DFT results

crystal; symmetry; system; theory; remark; result
As1 Cu5 Mn1; #123; pressure: 5 GPa; PET-OMat-S (machine-learned potential); -; volume 13.3 Å³/atom
Al3 Co1 Cu3; #160; -; PET-OMat-S (machine-learned potential); -; "elastic constant C44 40.83 GPa; Poisson's ratio (Hill average) 0.329; longitudinal speed of sound in a polycrystal 5.495 km/s; transverse speed of sound in a polycrystal 2.773 km/s; elastic Debye temperature 393.6 K"
La2 Mg1 Se6 Si1; #148; -; GAM; -; volume 26.1 Å³/atom
B2 Fe3 In2; #65; -; PBEsol; -; "density 8.475 g/cm³; mean distance to the nearest neighbour 2.230 Å; lattice constant a 2.919 Å; lattice constant b 19.68 Å; lattice constant c 2.857 Å; mean distance from the In site to its 14 nearest neighbours 2.880 Å"
Ag1 Cd1 Rb1 S2; #13; -; PBEsol; -; mean electron mass 0.36 m_e
rhombohedral perovskite BiAlO3; -; -; mBJ; -; calculated band gap 3.86 eV
Cu8Ti3; C2/m; -; SevenNet-0 (machine-learned potential); -; energy of formation -0.10 eV/atom
Ge1 Mo2 Sn1; #160; -; PET-OMat-S (machine-learned potential); -; "shear modulus (Hill average) 52.03 GPa; Young's modulus (Hill average) 140.2 GPa; elastic constant C11 184.8 GPa; elastic constant C12 102.8 GPa; elastic constant C13 148.2 GPa; elastic constant C33 288.2 GPa"
Na1 P2 Pb2 Rb1; #156; -; PBEsol; -; "hole mass (harmonic mean over directions) 0.424 m_e; shear modulus (Hill average) 14.43 GPa; Young's modulus (Hill average) 36.29 GPa; elastic constant C11 55.15 GPa; elastic constant C12 15.83 GPa"
CrRu2Rh6; C2/m; -1.2% biaxial strain in the (001) plane; HSEsol; -; volume 12.7 Å³/atom
Mn1 Sb2 Ti1; #164; -; PET-OMat-S (machine-learned potential); without LO-TO splitting; top optical phonon 231 cm-1
Cu2 La1 Si1; #63; -; PBEsol; -; density of states within about 0.2 eV of the Fermi level 0.555 states/eV per atom
Cr2 Nb1 O8 Ti1; #21; -; MS2; -; calculated band gap 0.00 eV
Mg2Sc2Ti; I4/mmm; -; PET-OMAD-S (machine-learned potential); doubtful: it relaxed to a cell whose proportions differ from the given one's by over 8%; "elastic constant C44 44.64 GPa; Poisson's ratio (Hill average) 0.287; longitudinal speed of sound in a polycrystal 5.353 km/s; transverse speed of sound in a polycrystal 2.924 km/s; elastic Debye temperature 349.1 K"
Ge1 Pb2 Si1; #160; -; PET-MAD-S 1.6 (machine-learned potential); without LO-TO splitting; top optical phonon 357 cm-1
C8H18N2S4; #12; -; SevenNet-l3i5+D3(BJ) (machine-learned potential); doubtful: it relaxed to a cell whose proportions differ from the given one's by over 8%; energy of formation -0.16 eV/atom